1. bare Cu(111) versus methylated amorphous SiO2 (a model of SiOCH), with 2.8 Si-CH3 and 1.4 OH per nm², initial uptake of RuO4 after the inhibitor pivalic acid (100 Pa; a layer with a one-molecule gap in each cell wherever it stays), p_precursor = 10 Pa: transition-state theory on optB88-vdW//r2SCAN+rVV10 (no better than guessing on published processes) (remark: r2SCAN+rVV10 missed its lab check on sticking probabilities; first steps on ideal surfaces, not a film's selectivity; one patch of a glass that a learned potential made; the slab may have a lower form; this approach missed its lab check on selectivity; uptake on Cu(111) is rough; uptake on SiOCH may be too low) log10 of the Cu(111)/SiOCH uptake rate ratio at 150 °C 12.0, log10 of the Cu(111)/SiOCH uptake rate ratio at 250 °C 10.5, log10 of the Cu(111)/SiOCH uptake rate ratio at 350 °C 9.5